Calculated properties

Calculations on MoRu₂ (#12) with AM05 yield a theoretical band gap of 0.00 eV.

With DFT-PBEsol, we obtain for LiAg₃ (#221) (at the lattice parameters of PtAg₃) a theoretical band gap of 0.00 eV.

Calculations on MgLaYAl (#129) with HSE03 yield a theoretical band gap of 0.00 eV.

With hybrid DFT (HSE06), we obtain for NiGaSi₂O₆ (#146) (ordering with R3 symmetry, 23% of pairs unlike) a theoretical band gap of 1.01 eV.

Calculations on Ga₂InAs₃ (#36) with DFT (r2SCAN) yield a theoretical band gap of 0.48 eV.

Calculations on K₂SrCdSb₂ (#115) (at the lattice parameters of Rb₂SrCdSb₂) with DD-PBE0 yield a theoretical band gap of 1.07 eV.

Calculations on Al₅Ga₂P₆As (#160) (under an applied pressure of 4 GPa) with DFT-PBEsol yield a theoretical band gap of 1.06 eV.

Calculations on C₄H₅IN₂O (#2) with r2SCAN+D3(BJ) yield a theoretical band gap of 3.69 eV.

With hybrid DFT (HSE06), we obtain for Ba₄Ta₂O₉ (#176) (under an applied pressure of 12 GPa) a theoretical band gap of 5.36 eV.

With mBJ, we obtain for In3Ga2NAs4 (Cm) a theoretical band gap of 0.22 eV.

With DFT-PBEsol, we obtain for auricupride (AuCu₃) (strained +1.2% in shear between [001] and [110]) a theoretical band gap of 0.00 eV. In the lab, unstrained AuCu3 (Pm-3m) shows a band gap of 0 eV (a metal, no gap).

With hybrid DFT (HSE06), we obtain for Sn₂As₃O₁₀ (#8) (at the lattice parameters of Sn₂P₃O₁₀) a theoretical band gap of 0.00 eV.